Simulation summary

Q: What does r2SCAN+rVV10 give for the PbI2 (0001) [4H polytype]/rhombohedral Al2O3 (0001) interface?
A: The ideal work of separation is 0.347 J m-2, the shortest interatomic distance across the interface is 2.99 Å and the interface dipole potential is -1.22 eV.

Task: estimate the r2SCAN+rVV10 result for F-43m GaAs(110) on P63/mmc WSe2(0001).
Answer: ideal work of separation 0.253 J m-2, shortest interatomic distance across the interface 3.50 Å and interface dipole potential 0.0210 eV

Q: What does r2SCAN+rVV10 give for the Ru (10-10)/NdGa2 (10-11) interface?
A: The ideal work of separation is 3.68 J m-2, the shortest interatomic distance across the interface is 2.52 Å and the contact potential Vc is 0.854 eV.

Task: estimate the r2SCAN+rVV10 result for the HfB2 (10-11)/MgO (100) interface (remark: this method failed a lab check: work of separation).
Answer: ideal work of separation 1.23 J m-2

Task: estimate the r2SCAN+rVV10 result for the Zr (0001)/ScPt3 (100) interface, fit 2.
Answer: ideal work of separation 5.54 J m-2, shortest interatomic distance across the interface 2.64 Å and contact potential Vc -0.955 eV

Task: estimate the r2SCAN+rVV10 result for the Cu3Sn (100)/Ti3AlC2 (0001) interface.
Answer: ideal work of separation 3.64 J m-2, shortest interatomic distance across the interface 2.58 Å and contact potential Vc -0.108 eV

Q: What does r2SCAN+rVV10 give for the TiN (100)/SrS (100) interface (remark: this method failed a lab check: work of separation)?
A: The ideal work of separation is 0.587 J m-2.

Q: What does r2SCAN+rVV10 give for the ZnO (10-10)/ScNbO4 (010) interface?
A: The ideal work of separation is 1.80 J m-2, the shortest interatomic distance across the interface is 1.98 Å and the interface dipole potential is 0.165 eV.

Task: estimate the r2SCAN+rVV10 result for Fm-3m Li2Te(110) on Fm-3m BaS(100), fit 2.
Answer: ideal work of separation 0.421 J m-2, shortest interatomic distance across the interface 2.36 Å and interface dipole potential 0.808 eV

Q: What does r2SCAN+rVV10 give for the SbI3 (0001)/PbF2 (111) interface?
A: The ideal work of separation is 0.305 J m-2, the shortest interatomic distance across the interface is 3.55 Å and the interface dipole potential is -0.273 eV.

Q: What does r2SCAN+rVV10 give for the TaN (10-10) (P-6m2)/MgO (100) interface, fit 2 (remark: this method failed a lab check: work of separation)?
A: The ideal work of separation is 0.484 J m-2.

Task: estimate the r2SCAN+rVV10 result for the Nb2Se (100)/cubic ZnS (110) interface (remark: this method failed a lab check: work of separation).
Answer: ideal work of separation 0.941 J m-2

Task: estimate the r2SCAN+rVV10 result for Ir (001) bonded to TiN (110).
Answer: ideal work of separation 4.24 J m-2, work of adhesion (lesser of the work of separation and twice the metal surface energy) 4.24 J m-2, Young's contact angle 78.9 degrees and separation between the metal and substrate slabs 2.00 Å

Q: What does r2SCAN+rVV10 give for the Sb (0001)/AlN (11-20) interface (remark: this method failed a lab check: work of separation)?
A: The ideal work of separation is 0.601 J m-2.

Task: estimate the r2SCAN+rVV10 result for Nb (110) bonded to BaO (001) (remark: this method failed a lab check: a work of adhesion's change between two substrates).
Answer: ideal work of separation 1.30 J m-2, work of adhesion (lesser of the work of separation and twice the metal surface energy) 1.30 J m-2 and Young's contact angle 118 degrees

Q: What does r2SCAN+rVV10 give for the CaWO4 (101)/ScAlN2 (010) [wurtzite (10-10)] interface?
A: The ideal work of separation is 1.40 J m-2, the shortest interatomic distance across the interface is 2.16 Å and the interface dipole potential is -0.856 eV.

Task: estimate the r2SCAN+rVV10 result for the t-ZrO2 (001)/4H SiC (11-20) interface.
Answer: ideal work of separation 3.77 J m-2, shortest interatomic distance across the interface 1.67 Å and interface dipole potential -0.260 eV

Q: What does r2SCAN+rVV10 give for the NiAl (110)/TaB (010) interface?
A: The ideal work of separation is 4.34 J m-2, the shortest interatomic distance across the interface is 2.13 Å and the contact potential Vc is 0.494 eV.

Q: What does r2SCAN+rVV10 give for the Cu (111)/rhombohedral Al2O3 (01-12) interface, fit 3 (remark: this method failed a lab check: work of separation)?
A: The ideal work of separation is 1.15 J m-2.

Q: What does r2SCAN+rVV10 give for the K (100)/HfB12 (100) interface?
A: The ideal work of separation is 1.14 J m-2, the shortest interatomic distance across the interface is 2.91 Å and the contact potential Vc is -2.53 eV.

Task: estimate the r2SCAN+rVV10 result for the LiF (100)/SrF2 (110) interface.
Answer: ideal work of separation 0.565 J m-2, shortest interatomic distance across the interface 2.09 Å and interface dipole potential 1.04 eV

Task: estimate the r2SCAN+rVV10 result for the KNbO3 (010)/BaSnO3 (110) interface, fit 2.
Answer: ideal work of separation 2.84 J m-2, shortest interatomic distance across the interface 2.02 Å and interface dipole potential 0.114 eV

Task: estimate the r2SCAN+rVV10 result for the Ca3BiN (110)/CaF2 (110) interface.
Answer: ideal work of separation 0.878 J m-2, shortest interatomic distance across the interface 2.24 Å and interface dipole potential 0.466 eV

Task: estimate the r2SCAN+rVV10 result for Pnma NiSi(011) on Cmc21 MoP2(010).
Answer: ideal work of separation 2.85 J m-2, shortest interatomic distance across the interface 2.19 Å and contact potential Vc -0.0581 eV

Q: What does r2SCAN+rVV10 give for Pd(111) on NaTaO3(120) (orthorhombic perovskite structure) (remark: this method failed a lab check: a work of adhesion's change between two substrates)?
A: The ideal work of separation is 0.880 J m-2, the work of adhesion (lesser of the work of separation and twice the metal surface energy) is 0.882 J m-2 and the Young's contact angle is 122 degrees.

Q: What does r2SCAN+rVV10 give for the LiGa (110)/MgO (100) interface (remark: this method failed a lab check: work of separation)?
A: The ideal work of separation is 0.587 J m-2.

Q: What does r2SCAN+rVV10 give for the WC (10-11)/MnAs (10-10) interface?
A: The ideal work of separation is 2.33 J m-2, the shortest interatomic distance across the interface is 2.19 Å and the contact potential Vc is -0.617 eV.

Task: estimate the r2SCAN+rVV10 result for the hexagonal BN (0001)/cubic GeTe (111) interface, fit 2.
Answer: ideal work of separation 0.268 J m-2, shortest interatomic distance across the interface 3.36 Å and interface dipole potential -0.199 eV

Task: estimate the r2SCAN+rVV10 result for the Ca2ZnN2 (001)/ScNbO4 (010) interface.
Answer: ideal work of separation 1.52 J m-2, shortest interatomic distance across the interface 2.19 Å and interface dipole potential -2.06 eV

Task: estimate the r2SCAN+rVV10 result for the GaP (110)/BaWO4 (001) interface.
Answer: ideal work of separation 0.460 J m-2, shortest interatomic distance across the interface 1.98 Å and interface dipole potential 1.61 eV

Q: What does r2SCAN+rVV10 give for the HfSiS (001)/MgS (100) interface (remark: this method failed a lab check: work of separation)?
A: The ideal work of separation is 0.307 J m-2.

Task: estimate the r2SCAN+rVV10 result for P6/mmm MgB2(10-10) on Pm-3n W(111).
Answer: ideal work of separation 6.44 J m-2, shortest interatomic distance across the interface 2.06 Å and contact potential Vc 0.422 eV